Mo(NH3)Cl3 adsorbed on Mo/N-terminated β-Mo2N(001) by RPBE//rev-vdW-DF2 (remark: the same calculation in rev-vdW-DF2 missed its lab check; some starts fell apart, so it may be short-lived) => formation energy (against Mo(s), HCl(g), NH3(g) and H2(g)) -3.78 eV
F–Y pair (neutral atoms, isolated), lowest electronic state found, relative to the separated-atom limit by scalar-relativistic r²SCAN (remark: not checked against measurements) => interaction energy (0.45 Å apart) 980.0 eV, interaction energy (0.5 Å apart) 732.4 eV, interaction energy (0.6 Å apart) 422.1 eV, interaction energy (0.7 Å apart) 241.7 eV, interaction energy (0.8 Å apart) 138.7 eV, interaction energy (0.9 Å apart) 80.58 eV
single interstitial Ru atom in a-Al2SiO5, charge state +1, averaged over cells by PBEsol on r²SCAN geometries (remark: not checked against measurements; a learned potential made the glass; an electronic state is unsure) => barrier to migrate 10 Å from its lowest site 1.61 eV
N vacancy in an m-HfO2(001) stack contacted on both sides by TiN(111) electrodes, electrode side of interface 1, 1.1 Å from the interface, 6 Ti neighbours, 6.3×10¹³ /cm² by LAK (remark: one site in one model; not checked against measurements) => formation energy at the electrode's Fermi level (against N2 molecules) 3.37 eV
interface-adjacent O vacancy in the Al2O3/In0.5Ga0.5As(001) heterostructure with a cation-terminated In0.5Ga0.5As surface, 3.3 Å into the amorphous Al2O3 from interface 2, the lower cation-terminated (001) face of In0.5Ga0.5As against Al2O3, at a site bonded to 3 Al, Fermi level at the VBM of In0.5Ga0.5As, against O2 molecules by r²SCAN (remark: one site in one model; not checked against measurements) => formation energy (charge +1) 6.62 eV, formation energy (charge 0) 6.87 eV
bare (0001)-oriented ruthenium surface, N atom (in C6H14N; bonded to 2 C, and to Ru of the surface) of the adsorbed product of the step SiH3(NiPr2) → SiH3* + NiPr2*, coverage 0.99 × 10¹⁴ cm⁻² by PBEsol ΔSCF on r²SCAN+rVV10 geometries (remark: not checked against measurements; the product may have lower forms) => core-level N 1s binding-energy shift (relative to N bonded to 2 C and Si in gaseous SiH3(NiPr2), after adding the adsorbate-free surface's work function) -1.22 eV
the gas-phase reaction Ru(dmpd)2 + H2 → Ru(dmpd)H + Hdmpd, dmpd: 2,4-dimethylpentadienyl by CCSD(T)//PBE0-D3(BJ) (remark: not checked against measurements) => reaction enthalpy at 298 K 246.2 kJ/mol
α-cristobalite SiO2(101) surface with 2.4 OSi(CH3)3 and 2.4 OH groups per nm², F atom (bonded to Si of the surface; accepting an H bond from O) of reacted SiF4 (split into CH3F3Si (with CH3 from the slab, with no bond to the surface) and F (on Si)), coverage 0.61 × 10¹⁴ cm⁻² by HSE06 ΔSCF on r²SCAN+rVV10 geometries (remark: its lab check passed, but had no case like this; one of several forms of this termination; other products may be lower) => core-level F 1s binding energy (from the vacuum level of the adsorbate-free surface, calibrated to one measured line) 691.56 eV
TiO2 in the rutile structure, pseudomorphic (110) layer, biaxial strain ε∥ = -2%, Imma by GGA-PBEsol (remark: not checked against measurements) => strain energy relative to the stress-free cell 45.7 meV per formula unit, mean in-plane stress (positive if tensile) -12.1 GPa
low-density non-crystalline InGaZnO4 (mass density 5.53 g/cm³), O atom (bonded to 2 In and 1 Zn; 3.86 Å from the defect) at an O vacancy holding two H (charge 0; as two H on metals; the missing O was bonded to 4 In; nearest metals In at 2.1 Å, In at 2.3 Å, In at 2.3 Å, In at 2.5 Å and Zn at 3.5 Å) by r²SCAN (remark: not checked against measurements; a learned potential made the glass; the structure isn't a minimum in HSE06; with the core hole its sign may differ) => initial-state O 1s binding-energy shift (relative to its element's mean in the defect-free film) 0.00 eV, initial-state O 1s binding-energy shift (relative to the same atom without the defect) 0.19 eV
wurtzite Al0.67Sc0.33N containing 16.7 at.% yttrium relative to total cations, (0001) film, εxx = εyy = -3%, single SQS cell (Al24Sc16Y8N48), single ferroelectric domain by LDA (remark: not checked against measurements) => piezoelectric constant e33 2.33 C/m², piezoelectric constant e31 -0.84 C/m², piezoelectric constant e15 -0.49 C/m², piezoelectric constant e31,f of a clamped film -2.47 C/m²
amorphous Al2O3 surface bearing 7.2 OH groups per nm², HfCl4 adsorbed on a full inhibitor layer of butylphosphonic acid (bound by BuPO3H2 + OH* → PC4H10O3* + H2O; 5.4 per nm²), less one molecule per cell,, simulation cell cross-section 1.11 nm² by r²SCAN+rVV10 (remark: it binds more strongly between the inhibitors; one patch of a glass that a learned potential made; the reference layer relaxed to a lower form; the slab has a lower form) => shortest distance from the molecule's Hf to an inhibitor's O 2.32 Å, height of the precursor's Hf above the undisturbed layer's top heavy atom 0.5 Å, net Bader charge of the adsorbed molecule -0.04 e
tBuCOOH adsorbed on bare RuO2(110), coverage 0.85 per nm², reacted: split into C5H9O2 (on Ru) and H (on O), 1 O-H bond opened by rev-vdW-DF2 (remark: the same calculation in r2SCAN+rVV10 missed its lab check; other products may be lower) => reactive adsorption energy from the gas (negative if exothermic) -2.80 eV
gas-phase reaction CH3CH(OH)CH2NCH2 → CH3CHCHNCH2 + H2O by optB88-vdW//PBE0-D3(BJ) (remark: not checked against measurements) => reaction enthalpy at 298 K 31.9 kJ/mol
a-SiOₓ (x = 1.75, Si40O70 model), one H2 molecule, guest at the saddle point in one glass model's migration bottleneck, inside a ring with 10 Si and 9 O members, centred 2.15 Å from the nearest atom before gas insertion, tightest contact H to O 2.30 Å by r²SCAN+rVV10 (remark: the glass is a bond-switching model) => harmonic wavenumber of the guest with the glass held still (highest mode) 4450 cm-1, harmonic wavenumber of the guest with the glass held still (2nd highest mode) 740 cm-1, harmonic wavenumber of the guest with the glass held still (3rd highest mode) 460 cm-1, harmonic wavenumber of the guest with the glass held still (4th highest mode) 390 cm-1, harmonic wavenumber of the guest with the glass held still (5th highest mode) 280 cm-1
a-Si3N4 with 4.3 NH2/nm² and 4.3 NH/nm², etch step (*N)3Si(NH2) + HF(g) → (*N)3SiF + NH3(g) (HF replacing NH2), Si site with initial Si-N bond lengths of 1.73, 1.73, 1.79 and 1.79 Å, cleavage of the 1.73 Å bond, 1.16 nm² surface cell by r²SCAN+rVV10 (remark: not checked against measurements; one patch of a glass that a learned potential made; one site of one small amorphous model; the surface is metastable, as it has a lower form) => adsorption energy before reaction (negative if bound) -1.01 eV